Relaxed structures from a DFT study of interstitial Ti in InAlP2 (P-4m2)

They can include metastable forms and reference structures, such as a clean host or a free molecule. Learned potentials proposed many of the starting structures, and made any amorphous part.

A periodic cell (Al12In12P24Ti, charge +2, atomic moments summing to 1.5 μB), relaxed in r2SCAN with forces of up to 0.12 eV/Å left:
49
Lattice="-4.0164 -8.0328 -5.6938 4.0164 -8.0328 5.6938 -8.0328 4.0164 5.6938" pbc="T T T"
Al -6.006 -6.012 -2.868
Al -1.977 -6.17 -2.763
P -2.196 -12.059 -1.691
P -6.004 -8.034 -1.608
P -6.011 -4.026 -1.569
P -2.002 -4.037 -1.6
P -2.019 -8.134 -1.534
In -0.285 -12.06 -0.212
In -7.997 -8.038 -0.04
In -4.047 -8.049 -0.008
In -8.022 -4.062 -0.025
In -4.031 -4.038 -0.008
P 0.06 -14.01 1.511
P 0.069 -10.108 1.491
P -8.016 -6.053 1.547
P -4.018 -6.05 1.537
P -0.002 -6.031 1.463
P -8.048 -1.998 1.51
P -4.011 -2.017 1.509
P -0.03 -2.01 1.484
P -4.004 -10.038 1.553
Al -10.068 -6.029 2.747
Al -1.964 -10.111 2.782
Al -1.987 -5.99 2.771
Al -6.011 -2.003 2.813
Al -2.016 -2.014 2.818
Al -5.998 -10.053 2.873
Al 2.025 -9.935 2.931
Al -6.014 -6.03 2.861
P -1.811 -8.046 3.983
P -5.996 -12.084 4.104
P 2.058 -7.956 4.14
P -6.025 -4.011 4.101
P -2.044 -4.025 4.108
P -5.989 -0.014 4.103
P -5.998 -8.041 4.26
In -3.683 -8.071 5.521
In -7.982 0.002 5.631
In -7.962 -12.043 5.67
In 0.076 -8.03 5.703
In -8.001 -4.041 5.653
In -4.038 -4.009 5.672
In -0.096 -4.009 5.701
Ti -6.015 -8.051 7.041
P -4.035 -6.084 7.199
P 0.017 -6.02 7.217
P -3.979 -2 7.233
Al -6.029 -2.018 8.434
Al -1.991 -6.061 8.511

A periodic cell (Al12In12P24Ti, charge +2, atomic moments summing to 1.4 μB), relaxed in r2SCAN:
49
Lattice="-4.0164 -8.0328 -5.6938 4.0164 -8.0328 5.6938 -8.0328 4.0164 5.6938" pbc="T T T"
Al -6.015 -5.997 -2.834
P -6.062 -8.012 -1.565
P -1.978 -12.033 -1.499
P -2.004 -8.014 -1.511
P -6.021 -4.024 -1.512
P -2.006 -3.99 -1.528
Ti -1.972 -10.029 0.022
In -8.042 -8.009 0.022
In -4.132 -7.882 -0.002
In -12.02 -4.018 0.004
In -8.023 -4.004 0.042
In -4.005 -3.98 0.029
P -3.954 -10.04 1.509
P 0.032 -14.091 1.606
P -0.003 -10.034 1.581
P -8.004 -6.012 1.581
P -4.01 -5.977 1.592
P 0.024 -5.961 1.605
P -7.998 -2.004 1.588
P -3.996 -1.993 1.578
P 0.01 -1.991 1.572
Al -10.021 -5.987 2.796
Al -5.998 -10.045 2.89
Al -6.017 -6.003 2.884
Al -1.999 -6.037 2.867
Al -9.992 -1.957 2.859
Al -5.993 -1.981 2.872
Al -1.991 -1.993 2.855
Al -1.951 -10.039 2.987
P -5.941 -8.025 4.146
P -2.028 -4.011 4.125
P -5.99 -12.042 4.16
P -1.982 -8.016 4.183
P 2.028 -8.006 4.153
P -5.978 -3.993 4.158
P -6.018 0.011 4.168
In -7.88 -8.155 5.713
In 0.036 -8.043 5.719
In -0.097 -4.164 5.68
In -3.99 -4.003 5.73
In -7.911 -3.873 5.719
In -8.019 0.035 5.704
In -3.969 -8.024 5.752
P 0.008 -6.051 7.284
P -3.98 -6.006 7.266
P -3.96 -1.983 7.26
Al -5.969 -2.009 8.535
Al -5.953 -6.001 8.571
Al -1.995 -6.021 8.582

A periodic cell (Al12In12P24Ti, atomic moments summing to 2.1 μB), relaxed in r2SCAN:
49
Lattice="-4.0164 -8.0328 -5.6938 4.0164 -8.0328 5.6938 -8.0328 4.0164 5.6938" pbc="T T T"
Al -2.046 -10.064 -2.883
Al -6.042 -6.047 -2.909
Al -2.053 -6.02 -2.879
P -2.03 -12.053 -1.579
P -6.043 -8.053 -1.617
P -6.014 -4.042 -1.622
P -2.029 -4.031 -1.583
P -2.097 -8.025 -1.501
In -8.061 -4.01 -0.182
In -0.029 -12.057 -0.031
In -4.118 -8.037 0.024
In -4.037 -4.03 -0.032
In -0.034 -8.042 0.095
P -8.054 -6.084 1.432
P -8.054 -1.971 1.426
P -0.02 -14.075 1.503
P -4.05 -10.064 1.532
P -0.019 -10.079 1.55
P -4.04 -6.017 1.539
P -4.032 -2.025 1.514
P -0.018 -2.025 1.513
P -0.019 -6 1.553
Al -2.035 -10.053 2.813
Al 1.989 -10.056 2.836
Al -6.062 -10.048 2.807
Al -6.045 -6.049 2.811
Al -2.032 -6.027 2.823
Al 1.985 -6.026 2.836
Ti -8.094 -4.043 2.802
Al -6.04 -2.009 2.785
Al -2.022 -2.03 2.796
P -6.09 -12.069 4.058
P -6.075 -8.046 4.091
P -2.02 -8.043 4.095
P 1.989 -8.043 4.108
P -2.032 -4.021 4.11
P -6.076 -0.015 4.077
P -6.013 -4.017 4.159
In -4.054 -7.978 5.599
In -4.058 -0.064 5.584
In -0.019 -8.054 5.66
In -3.997 -4.014 5.706
In -0.018 -4.027 5.658
In -8.055 -0.014 5.655
P -4.052 -6.042 7.217
P -0.027 -6.042 7.201
P -4.054 -1.99 7.22
Al -2.034 -6.051 8.484
In -4.033 -4.038 11.36

A periodic cell (Al12In12P24Ti, atomic moments summing to 2.2 μB), relaxed in r2SCAN:
49
Lattice="-4.0164 -8.0328 -5.6938 4.0164 -8.0328 5.6938 -8.0328 4.0164 5.6938" pbc="T T T"
Al -6.036 -6.091 -2.887
P -2.007 -12.074 -1.602
P -1.999 -8.048 -1.587
P -6.015 -8.056 -1.547
P -6.019 -4.044 -1.515
P -1.974 -4.03 -1.492
In -3.981 -12.073 -0.011
In -3.993 -8.053 -0.021
In -8.038 -4.033 0.042
In -4.001 -4.029 0.126
P 0.009 -14.245 1.54
P -4.012 -10.063 1.523
P 0.004 -9.893 1.523
P 0.015 -6.062 1.541
P 0.017 -2 1.543
P -8.015 -6.057 1.552
P -3.991 -6.081 1.566
P -7.994 -2.008 1.551
P -3.985 -1.982 1.574
Ti 0.036 -12.082 2.717
Al -6.01 -10.064 2.817
Al -2.02 -10.04 2.805
Al -6.005 -6.058 2.836
Al -10.026 -6.039 2.828
Al -10 -2.05 2.803
Al -5.992 -2.008 2.844
Al -1.98 -6.066 2.851
Al -1.976 -2.019 2.854
P -5.969 -12.075 4.102
P -6.001 -8.065 4.119
P -2.001 -8.066 4.142
P 2.011 -8.06 4.102
P -5.97 -4.033 4.098
P -1.974 -4.044 4.118
P -6.015 -0.011 4.142
In -8.029 -8.03 5.618
In -8.001 -3.963 5.585
In 0.023 -8.053 5.668
In -4.008 -8.047 5.688
In -3.977 -4.041 5.676
In -7.987 -0.013 5.742
In -4 -0.025 5.688
P 0.011 -6.051 7.218
P -3.985 -6.042 7.229
P -4.003 -2.037 7.228
Al -1.981 -6.055 8.517
Al -5.988 -6.03 8.487
Al -6.006 -2.043 8.513
In -3.993 -4.099 11.276

A periodic cell (Al12In12P24Ti, charge -2, atomic moments summing to 2.3 μB), relaxed in r2SCAN with forces of up to 0.13 eV/Å left:
49
Lattice="-4.0164 -8.0328 -5.6938 4.0164 -8.0328 5.6938 -8.0328 4.0164 5.6938" pbc="T T T"
Al -6.087 -5.943 -2.811
P -1.858 -4.089 -1.79
P -2.004 -12.025 -1.646
P -6.021 -8.015 -1.599
P -2.003 -8.028 -1.539
P -6.229 -4 -1.423
In -3.879 -4.025 -0.372
In -0.031 -12.072 -0.042
In -4.023 -7.991 -0.012
In -7.935 -7.896 0.045
In -8.996 -3.964 0.537
Ti -6.103 -3.998 1.329
P -0.082 -14.036 1.54
P -0.027 -10.058 1.507
P -4.015 -10.038 1.5
P -0.006 -6.002 1.481
P -4.044 -5.943 1.516
P -4.023 -2.078 1.498
P -0.017 -1.97 1.498
P -7.825 -6.029 1.716
P -7.707 -1.965 1.718
Al -9.955 -2.2 2.613
Al -6.047 -10.076 2.76
Al -2.021 -5.997 2.786
Al -9.994 -5.937 2.765
Al -2.023 -2.012 2.793
Al -2.036 -10.1 2.868
Al -5.879 -6.196 3.051
Al -5.796 -1.805 3.078
P -6.141 -12.06 3.946
P 1.949 -8.044 4.04
P -2.014 -8.03 4.065
P -5.971 -4.019 4.076
P -1.989 -4.007 4.096
P -5.974 -8.233 4.22
P -5.943 0.224 4.236
In 3.943 -7.989 5.61
In -7.996 -4.017 5.637
In -3.993 -3.996 5.65
In 0.027 -4.013 5.634
In -8.036 0.046 5.645
In -3.932 -8.167 5.715
In -0.026 -8.074 5.653
P -4.026 -6.054 7.129
P -0.013 -6.033 7.177
P -4.03 -1.964 7.164
Al -6.011 -6.034 8.431
Al -2.045 -6 8.434
Al -6.033 -1.994 8.473

A periodic cell (Al12In12P24Ti, charge +2, atomic moments summing to 1.4 μB), relaxed in r2SCAN:
49
Lattice="-4.0164 -8.0328 -5.6938 4.0164 -8.0328 5.6938 -8.0328 4.0164 5.6938" pbc="T T T"
Al -2.021 -10.023 -2.857
Al -6.021 -6.045 -2.826
Al -1.975 -6.033 -2.727
P -2.065 -12.04 -1.589
P -6.013 -8.043 -1.556
P -5.964 -4.023 -1.573
P -2.025 -8.052 -1.531
P -2.004 -4.01 -1.532
In -0.135 -11.908 -0.026
In -4.029 -8.038 0.019
In -0.007 -8.01 0.008
In -7.907 -4.15 -0.01
In -3.992 -4.024 0.035
In -0.116 -0.158 -0.038
P 0.042 -14.064 1.487
P -4.002 -2.004 1.547
P -4.011 -10.048 1.556
P -0.016 -10.008 1.572
P -8.025 -6.069 1.58
P -4.004 -6.036 1.564
P -0.002 -6.021 1.553
P -8.061 -2.013 1.559
P -0.015 -2.044 1.569
Al 1.994 -10.062 2.848
Al -6.026 -10.026 2.775
Al -6 -5.99 2.832
Al -1.999 -6.013 2.849
Al -2.025 -10.034 2.86
Al -5.975 -2.002 2.851
Al -2.018 -2.021 2.866
P -1.986 -8.025 4.135
P 1.967 -8.037 4.104
P -6.047 -4.008 4.139
P -2.029 -4.022 4.147
P -6.027 0.007 4.13
P -6.019 -12.048 4.166
P -6.04 -8.028 4.161
Ti -6.009 -10.042 5.697
In 0.003 -8.034 5.707
In -3.918 -7.896 5.696
In -4.03 -3.991 5.684
In -0.031 -4.011 5.688
In -8.018 -0.019 5.697
In -4.011 -0.017 5.675
P 0.034 -6.015 7.237
P -4.028 -2.003 7.246
P -4.013 -5.972 7.279
Al -1.973 -6.045 8.513
Al -6.031 -2.004 8.526

A periodic cell (Al12In12P24Ti, atomic moments summing to 2.1 μB), relaxed in r2SCAN:
49
Lattice="-4.0164 -8.0328 -5.6938 4.0164 -8.0328 5.6938 -8.0328 4.0164 5.6938" pbc="T T T"
Ti -4.007 -8.011 -2.89
Al -6.015 -5.995 -2.881
P -2.006 -12.036 -1.608
P -5.995 -4.008 -1.58
P -2.009 -4.007 -1.618
P -6.058 -8.007 -1.506
P -1.942 -8.014 -1.526
In -3.989 -12.037 -0.032
In -8.006 -4.004 -0.032
In -3.985 -4.006 -0.037
In -3.999 -8.021 0.096
P 0.025 -13.983 1.421
P 0.02 -2.033 1.441
P -3.984 -10.058 1.549
P 0.015 -10.03 1.523
P -8.005 -5.994 1.537
P 0.012 -5.978 1.525
P -7.998 -1.999 1.514
P -3.987 -2 1.515
P -3.983 -5.978 1.552
Al -6 -10.031 2.814
Al -1.977 -10.034 2.837
Al -10.01 -6.021 2.81
Al -5.996 -6.003 2.822
Al -1.979 -6.001 2.837
Al -10.007 -1.986 2.786
Al -5.99 -2.004 2.8
Al -1.997 -2.007 2.812
P -5.967 -12.052 4.073
P -5.984 -8.018 4.094
P -1.977 -8.019 4.108
P 1.992 -8.027 4.059
P -5.996 -3.997 4.11
P -1.977 -3.996 4.117
P -5.992 0.006 4.082
In -8.018 -7.944 5.594
In -8.024 -0.031 5.587
In -3.984 -8.027 5.661
In 0.032 -8.029 5.668
In -7.958 -3.985 5.708
In -3.982 -4.001 5.658
In -4.061 0.019 5.718
P -3.994 -6.015 7.203
P 0.031 -6.018 7.2
P -3.998 -2.007 7.228
Al -6.003 -6.025 8.486
Al -1.976 -6.024 8.48
Al -6.013 -1.991 8.499
In -3.998 -3.974 11.207

A periodic cell (Al24In24P48Ti, charge +4), relaxed in r2SCAN:
97
Lattice="0 8.0328 11.3876 8.0328 -12.0491 0 8.0328 12.0491 0" pbc="T T T"
In 8.046 4.012 0.003
P 8.044 -10.072 1.546
P 4.069 -2.01 1.523
P 8.046 -2.013 1.538
P 12.023 -2.008 1.522
P 4.071 2.011 1.517
P 8.045 2.006 1.542
P 12.021 2.011 1.521
P 4.03 6.023 1.54
P 12.061 6.022 1.54
P 8.041 10.077 1.546
P 8.047 -6.037 1.553
P 8.046 6.035 1.561
Al 6.025 -6.01 2.827
Al 10.065 -6.009 2.829
Al 6.059 -2.023 2.846
Al 10.03 -2.024 2.845
Al 6.058 2.024 2.847
Al 10.03 2.024 2.847
Al 2.146 2.136 2.832
Al 13.944 2.138 2.833
Al 6.024 6.006 2.834
Al 10.065 6.006 2.833
Al 5.912 9.914 2.837
Al 10.176 9.918 2.836
Ti 8.045 12.051 2.837
P 6.048 -4.021 4.129
P 10.046 -4.021 4.131
P 1.99 0.005 4.125
P 6.042 0.001 4.115
P 10.059 0 4.113
P 14.097 0.003 4.124
P 6.053 4.016 4.135
P 10.038 4.017 4.134
P 2.029 4.052 4.156
P 14.067 4.055 4.155
P 6.037 7.995 4.157
P 10.054 7.997 4.154
In 8.047 -8.008 5.685
In 8.046 -4.019 5.678
In 8.051 0.005 5.689
In 4.064 4.037 5.684
In 8.046 4.019 5.698
In 12.03 4.039 5.678
In 4.004 8.009 5.681
In 8.046 8.005 5.696
In 12.089 8.009 5.678
In 4.174 0.006 5.788
In 11.931 0.006 5.783
In 8.047 12.052 5.929
P 8.046 -6.017 7.233
P 8.044 -2.012 7.219
P 4.018 2.04 7.241
P 8.046 2.006 7.232
P 12.075 2.045 7.237
P 4.043 6.022 7.237
P 8.046 6.018 7.244
P 12.049 6.022 7.233
P 4.052 10.013 7.226
P 12.039 10.013 7.225
P 8.045 9.979 7.281
P 8.046 14.126 7.284
Al 6.036 -1.998 8.493
Al 10.052 -1.995 8.49
Al 6.047 2.019 8.529
Al 10.047 2.018 8.522
Al 2.028 6.014 8.494
Al 6.043 6.023 8.537
Al 10.047 6.022 8.536
Al 14.06 6.012 8.492
Al 6.025 10.036 8.568
Al 10.062 10.035 8.568
Al 6.02 14.057 8.561
Al 10.067 14.057 8.563
P 6.005 -0.013 9.811
P 10.088 -0.011 9.807
P 2.061 4.037 9.828
P 6.048 4.014 9.826
P 10.047 4.011 9.822
P 14.034 4.037 9.828
P 2.09 8.038 9.777
P 6.047 8.026 9.834
P 10.048 8.026 9.833
P 14.002 8.033 9.776
P 6.048 12.051 9.834
P 10.044 12.05 9.834
In 8.045 -4.01 11.127
In 8.048 0.145 11.251
In 8.049 15.923 11.264
In 4.062 3.996 11.378
In 8.049 4.02 11.376
In 12.031 3.998 11.378
In 4.056 8.031 11.375
In 8.047 8.031 11.385
In 12.037 8.034 11.376
In 4.046 12.07 11.373
In 12.045 12.069 11.374

A periodic cell (Al24In24P48Ti, charge +2, atomic moments summing to 1.3 μB), relaxed in r2SCAN:
97
Lattice="0 8.0328 11.3876 8.0328 -12.0491 0 8.0328 12.0491 0" pbc="T T T"
In 8.037 -4.002 0.001
In 12.036 -4.028 0.004
In 4.026 0.004 0.009
In 8.032 0.007 0.003
In 12.038 0.001 0.007
In 4.022 4.03 0.003
In 8.031 4.017 0.002
P 8.021 -9.954 1.502
P 8.03 -6.024 1.549
P 4.031 -2.014 1.538
P 12.01 -2.009 1.547
P 4.024 2.013 1.548
P 8.028 2.014 1.548
P 12.022 2.012 1.543
P 7.998 10.02 1.541
P 8.026 -2.002 1.551
P 4.013 6.024 1.554
P 8.029 6.033 1.553
P 12.043 6.024 1.55
Al 6.016 -6.011 2.837
Al 10.039 -6.022 2.842
Al 6.03 -2.015 2.85
Al 6.031 2.022 2.849
Al 2.043 2.082 2.829
Al 13.995 2.12 2.814
Al 6.016 6.015 2.843
Al 10.039 6.007 2.841
Al 5.935 9.932 2.836
Ti 8.033 12.063 2.84
Al 10.014 -2.018 2.857
Al 10.02 2.017 2.853
Al 10.13 9.966 2.872
P 6.025 -4.017 4.138
P 10.032 -4.024 4.142
P 6.035 0.004 4.121
P 10.03 0.001 4.129
P 6.028 4.02 4.142
P 10.034 4.015 4.143
P 2.03 -0.032 4.191
P 14.064 0.003 4.183
P 2.005 4.028 4.155
P 14.05 4.049 4.157
P 6.012 8.003 4.167
P 10.039 7.999 4.153
In 8.029 -8.017 5.693
In 8.028 -4.013 5.692
In 4.118 0.025 5.745
In 8.03 0.007 5.694
In 11.958 0.016 5.738
In 4.029 4.03 5.691
In 8.03 4.017 5.698
In 12.03 4.036 5.693
In 3.993 8.029 5.701
In 8.031 8.014 5.699
In 12.061 8.035 5.692
In 8.042 12.048 5.897
P 8.03 -6.021 7.244
P 8.032 -2.004 7.236
P 4.023 2.03 7.245
P 8.035 2.007 7.243
P 12.054 2.031 7.238
P 4.021 6.029 7.242
P 8.03 6.02 7.25
P 12.039 6.034 7.241
P 4.024 10.044 7.238
P 12.038 10.044 7.236
P 8.033 9.989 7.29
P 8.036 14.113 7.29
Al 6.021 -1.997 8.517
Al 10.039 -1.998 8.519
Al 6.031 2.027 8.539
Al 10.041 2.028 8.533
Al 2.011 6.018 8.517
Al 6.023 6.027 8.545
Al 10.036 6.027 8.544
Al 14.048 6.02 8.52
Al 6.01 10.041 8.565
Al 10.053 10.04 8.567
Al 6.007 14.064 8.559
Al 10.063 14.061 8.554
P 6.003 0.004 9.814
P 10.074 0.006 9.807
P 2.037 4.026 9.827
P 6.036 4.021 9.84
P 10.042 4.022 9.839
P 14.047 4.032 9.843
P 2.049 8.033 9.808
P 6.022 8.032 9.843
P 10.043 8.03 9.843
P 14.012 8.036 9.805
P 6.024 12.056 9.84
P 10.041 12.056 9.84
In 8.03 -3.957 11.224
In 8.043 0.121 11.276
In 8.055 15.993 11.319
In 4.036 4.003 11.385
In 12.046 12.064 11.386

A periodic cell (Al24In24P48Ti, atomic moments summing to 2.2 μB), relaxed in r2SCAN:
97
Lattice="0 8.0328 11.3876 8.0328 -12.0491 0 8.0328 12.0491 0" pbc="T T T"
In 7.942 -7.921 0.026
In 4.018 -4.032 0.005
In 15.972 -0.089 0.007
In 8.056 0.005 0
In 12.036 0.007 0.001
Ti 1.993 2.008 -0.001
In 8.056 4.02 0.003
In 12.04 4.02 0.006
In 8.031 8.017 0.003
P 7.962 -10.029 1.535
P 4.032 2.018 1.515
P 8.033 2.01 1.546
P 12.024 2.01 1.549
P 8.018 -5.967 1.583
P 4.026 -2.034 1.573
P 8.035 -1.995 1.558
P 12.042 -1.995 1.556
P 8.031 6.019 1.56
P 12.046 6.021 1.562
P 4.024 6.07 1.571
P 8.015 10.005 1.578
Al 1.984 2.028 2.836
Al 6.025 1.999 2.834
Al 14.024 2.004 2.842
Al 6.006 -6.018 2.873
Al 10.037 -6.018 2.856
Al 6.035 -2.015 2.866
Al 10.038 -2.004 2.862
Al 10.028 2.01 2.854
Al 6.032 6.033 2.865
Al 10.036 6.03 2.857
Al 6.004 10.038 2.868
Al 10.036 10.056 2.851
P 2.002 0.016 4.124
P 6.023 0 4.142
P 14.047 0.004 4.143
P 2.002 4.024 4.124
P 6.015 4.008 4.13
P 10.038 4.017 4.141
P 14.049 4.01 4.142
P 10.042 8.043 4.145
P 6.027 -4.016 4.166
P 10.04 -4.013 4.155
P 10.038 0.005 4.152
P 6.02 8.032 4.162
In 8.033 -8.025 5.68
In 8.039 -4.015 5.715
In 4.008 0.01 5.681
In 8.033 0 5.704
In 12.046 0.003 5.708
In 4.007 4.021 5.68
In 8.029 4.008 5.683
In 12.044 4.013 5.695
In 4.01 8.028 5.713
In 8.036 8.038 5.696
In 12.044 8.043 5.701
In 8.032 12.058 5.681
P 8.034 -6.032 7.249
P 4.01 2.015 7.229
P 8.029 2.011 7.247
P 8.033 6.017 7.227
P 12.043 6.024 7.232
P 8.036 10.049 7.234
P 12.049 10.053 7.24
P 8.037 14.066 7.229
P 8.043 -2.005 7.262
P 12.035 2.011 7.258
P 4.003 6.016 7.254
P 4.016 10.04 7.251
Al 6.029 -2.001 8.537
Al 10.055 -2.012 8.549
Al 6.011 2.023 8.526
Al 6.026 6.008 8.52
Al 10.037 6.031 8.529
Al 14.047 6.015 8.524
Al 6.023 10.044 8.526
Al 10.039 10.046 8.534
Al 6.03 14.078 8.518
Al 10.039 14.052 8.531
Al 10.028 2.031 8.556
Al 1.998 5.997 8.562
P 5.998 0.018 9.818
P 2.009 3.993 9.846
P 6.025 4.018 9.838
P 10.041 4.036 9.838
P 14.058 4.019 9.835
P 2.018 7.984 9.841
P 6.078 8.023 9.796
P 10.045 8.037 9.82
P 14.023 8.025 9.807
P 10.047 12.049 9.828
P 6.078 12.066 9.798
P 10.055 0.033 9.856
In 8.034 4.046 11.385
In 12.051 4.046 11.384
In 4.12 7.934 11.355
In 4.136 12.16 11.376

A periodic cell (Al24In24P48Ti, charge -1, atomic moments summing to 2.5 μB), relaxed in r2SCAN:
97
Lattice="0 8.0328 11.3876 8.0328 -12.0491 0 8.0328 12.0491 0" pbc="T T T"
In 8.033 -4.003 -0.001
In 12.047 -4.002 0
In 4.065 -0.05 0.004
In 16.013 -0.051 -0.001
In 8.039 0.003 0.006
In 12.039 0.005 0.007
In 12.037 4.016 0.001
In 4.062 4.066 0.005
P 7.994 -10.038 1.599
P 8.02 -6.001 1.557
P 4.018 -2.03 1.56
P 8.029 -2.002 1.559
P 12.044 -2.001 1.557
P 4.052 2.002 1.596
P 8.042 2.009 1.553
P 12.036 2.011 1.555
P 4.017 6.046 1.558
P 8.027 6.016 1.552
P 12.044 6.019 1.554
P 8.018 10.019 1.558
Al 10.034 -6.031 2.844
Al 6.033 2.01 2.842
Al 14.045 2.007 2.839
Al 10.034 6.027 2.849
Al 10.034 10.051 2.842
Al 6.016 -6.025 2.853
Al 6.023 -2.009 2.86
Al 10.036 -2.007 2.858
Al 2.007 2.007 2.863
Al 10.037 2.009 2.856
Al 6.023 6.026 2.855
Al 6.015 10.042 2.859
P 10.039 -4.022 4.144
P 2.007 -0.006 4.141
P 6.034 0.005 4.144
P 14.047 0.005 4.141
P 2.009 4.02 4.132
P 6.032 4.016 4.14
P 10.041 4.021 4.141
P 14.052 4.013 4.134
P 10.037 8.039 4.14
P 6.025 -4.021 4.151
P 10.042 0.002 4.152
P 6.017 8.032 4.151
In 8.034 -8.027 5.677
In 8.035 -4.024 5.706
In 4.017 0.001 5.685
In 8.034 0.003 5.708
In 12.052 -0.001 5.713
In 4.013 4.023 5.678
In 8.034 4.02 5.695
In 12.053 4.017 5.693
In 4.009 8.025 5.709
In 8.029 8.039 5.695
In 12.046 8.041 5.695
In 8.03 12.048 5.684
P 8.024 -2.011 7.24
P 4.013 2.011 7.231
P 8.03 6.029 7.242
P 12.043 6.028 7.239
P 4.009 10.035 7.247
P 8.02 10.043 7.248
P 12.048 10.045 7.249
P 8.027 14.06 7.231
P 8.034 -6.036 7.253
P 8.036 2.017 7.252
P 12.041 2.018 7.252
P 4.009 6.013 7.254
Al 6.03 -2.009 8.544
Al 10.03 -2.01 8.524
Al 6.017 2.015 8.533
Al 6.02 6.023 8.539
Al 10.037 6.037 8.539
Al 14.052 6.022 8.536
Al 6.006 10.038 8.544
Al 10.033 10.042 8.536
Al 10.035 14.05 8.529
Al 6.023 14.062 8.533
Al 10.042 2.027 8.559
Al 2.006 6.008 8.559
P 6.002 0.008 9.825
P 10.034 0.035 9.781
P 2.006 3.995 9.835
P 6.023 4.017 9.836
P 10.04 4.04 9.838
P 14.055 4.016 9.836
P 2.007 7.998 9.784
P 6.042 8.026 9.83
P 10.04 8.039 9.831
P 14.034 8.026 9.828
P 10.037 12.047 9.825
P 6.037 12.055 9.824
In 7.98 0.054 11.386
In 4.013 4.007 11.385
Ti 1.997 10.042 11.386
In 8.036 12.046 11.386
In 8.032 16.055 11.385

A periodic cell (Al24In24P48Ti, charge +1, atomic moments summing to 2.1 μB), relaxed in r2SCAN:
97
Lattice="0 8.0328 11.3876 8.0328 -12.0491 0 8.0328 12.0491 0" pbc="T T T"
In 8.052 -8.025 0.007
In 3.962 -4.021 0.032
In 0.005 0.001 0.002
In 4.022 0.002 0.002
In 8.05 -0.015 0.006
In 12.043 -0.014 0.005
In 4.007 4.022 0.006
In 8.038 4.004 0.003
In 12.055 4.003 0.003
In 8.097 8.028 0.032
Ti 10.044 -4.014 1.427
P 8.037 -10.038 1.55
P 8.064 -5.995 1.564
P 4.024 -2.006 1.555
P 8.067 -2.041 1.566
P 12.022 -2.041 1.566
P 4.019 2.011 1.551
P 8.039 1.993 1.552
P 12.051 1.993 1.553
P 8.033 6.012 1.556
P 12.055 6.012 1.554
P 3.99 6.05 1.563
P 8.032 10.041 1.556
Al 2.01 1.969 2.839
Al 6.028 2.002 2.844
Al 10.044 2.035 2.845
Al 14.06 2.002 2.845
Al 6.032 -6.018 2.852
Al 6.035 -2.023 2.853
Al 6.02 6.032 2.852
Al 10.044 6.022 2.857
Al 6.02 10.025 2.854
Al 10.044 10.028 2.85
Al 10.043 -6.161 2.958
Al 10.045 -1.87 2.959
P 6.014 -4.021 4.144
P 10.044 -4.014 4.125
P 2.014 -0.025 4.136
P 6.036 -0.007 4.136
P 14.057 -0.008 4.135
P 6.031 4.014 4.132
P 14.06 4.014 4.133
P 6.049 8.028 4.147
P 10.048 8.026 4.145
P 10.048 0.08 4.217
P 2.013 3.929 4.204
P 10.046 4.024 4.151
In 8.019 -4.001 5.678
In 4.02 -0.028 5.678
In 8.008 0.007 5.731
In 12.086 0.007 5.733
In 4.053 4.004 5.715
In 8.033 4.019 5.692
In 12.057 4.02 5.694
In 16.038 4.003 5.716
In 4.038 8.047 5.675
In 8.052 8.028 5.708
In 12.044 8.027 5.707
In 8.04 12.021 5.678
P 8.051 -6.01 7.223
P 4.01 1.977 7.23
P 4.005 6.041 7.22
P 12.05 10.034 7.25
P 8.048 14.025 7.23
P 8.035 -2.016 7.252
P 8.037 2.022 7.263
P 12.052 2.023 7.265
P 8.043 6.016 7.256
P 12.043 6.017 7.258
P 4.022 10.03 7.251
P 8.039 10.034 7.252
Al 6.023 -2.013 8.547
Al 10.044 -2.014 8.542
Al 6.008 1.96 8.511
Al 2.011 6.038 8.539
Al 6.01 6.067 8.501
Al 14.075 6.068 8.501
Al 6.031 10.036 8.549
Al 10.044 10.036 8.547
Al 6.047 14.011 8.511
Al 10.044 14.035 8.542
Al 10.043 2.013 8.57
Al 10.043 6.013 8.57
P 5.877 4.015 9.737
P 6.182 16.067 9.737
P 6.037 -0.007 9.849
P 10.045 -0.006 9.835
P 2.013 4.013 9.813
P 2.014 8.035 9.844
P 6.034 8.03 9.846
P 10.046 8.026 9.84
P 14.06 8.031 9.846
P 6.024 12.043 9.849
P 10.046 12.038 9.846
P 10.046 4.011 9.91
In 7.8 4.015 11.235
In 12.293 4.014 11.238
